We ran DFT-r2SCAN on W [Pm-3n] (A15 structure, (001)[110] shear, all other stress components relaxed) (remark: past the first instability in r2SCAN) and found that its stored elastic energy under 28% shear deformation is 374.0 meV atom⁻¹.
When V [Im-3m] ([111] tensile deformation with full transverse and shear relaxation) is calculated with DFT-r2SCAN (remark: past the first instability in r2SCAN), the elastic strain energy per atom under a tensile strain of 42.5% is 578.4 meV atom⁻¹.